DFT results

| Compound | System | Functional | Remark | Magnitude of the electrostatic potential step across a lone GaSe-type GaInS2 layer on this lattice [V] | Change in electrostatic potential difference across the slab (vacuum above minus vacuum below) [mV] | Switchable out-of-plane polarization P_2D (half the absolute change in dipole per area) [pC/m] | Interlayer binding energy (in AbbA BccB stacking) [meV/Å²] | Sliding barrier (out of AbbA BccB stacking) [meV per unit cell] | Sliding barrier per area (out of AbbA BccB stacking) [meV/Å²] |
|---|---|---|---|---|---|---|---|---|---|
| bilayer of GaSe-type GaInS2 (S-Ga-In-S from the bottom) sliding from AbbA BccB to AbbA CaaC stacking | site letters run upward through the stack, cations lowercase and anions uppercase | r2SCAN+rVV10 | not checked against measurements | 0.405 | -0.2 | 0.001 | 15.28 | 17.02 | 1.429 |